With DFT (PBE), we obtain for NbMnFe4 (P-6m2) (+3% biaxial strain in the (0001) plane) a density of states within about 0.4 eV of the Fermi energy of 0.978 states/eV per atom, a spin polarisation near the Fermi level of 1.57 %, a highest spin moment of any atom of 3.386 μ_B, a strain energy per atom of 21.33 meV atom⁻¹ and an average in-plane stress (tensile positive) of 8.645 GPa.
With DFT-LDA, we obtain for Ti3Ta3Al2C4 (P3m1, trigonal) ((10-10) biaxial strain, ε = +0.5%) a density of states within about 0.4 eV of the Fermi energy of 0.324 states/eV per atom.
With DFT (PBE), we obtain for Ba3Zr2S4Te3 (I4mm, tetragonal) (under 6 GPa pressure) a density of states within about 0.4 eV of the Fermi energy of 0.155 states/eV per atom.
Calculations on Hf2NbSiO8 (P-4m2, tetragonal) (under 1.5 GPa pressure) with DFT (PBEsol) (remark: doubtful) yield a density of states within about 0.4 eV of the Fermi energy of 0.221 states/eV per atom.
Calculations on MnPtS2 (P-3m1) with DFT (PBE) (remark: not the ground state) yield a density of states within about 0.4 eV of the Fermi energy of 0.598 states/eV per atom and a highest spin moment of any atom of 3.438 μ_B.
Calculations on V2WMoTe8 (P-6m2, hexagonal) with DFT (PBE) yield a density of states within about 0.4 eV of the Fermi energy of 0.312 states/eV per atom, a spin polarisation near the Fermi level of -16.18 % and a highest spin moment of any atom of 1.281 μ_B.
Calculations on K3Re2OBr10 (I4/mmm, tetragonal) (uniaxially strained by -3% along [001], zero transverse strain) with DFT (PBEsol) (remark: doubtful: the average over energy may be far from the value at the Fermi level itself, and can even change the other way) yield a density of states within about 0.4 eV of the Fermi energy of 0.338 states/eV per atom and a spin polarisation near the Fermi level of -39.20 %.
Calculations on TaNb3V2C6 (C2/m, monoclinic) (+1.6% [010] uniaxial strain) with DFT (PBEsol) yield a density of states within about 0.4 eV of the Fermi energy of 0.429 states/eV per atom, a strain energy per atom of 4.089 meV atom⁻¹ and a uniaxial stress σ (positive in tension) of 7.805 GPa.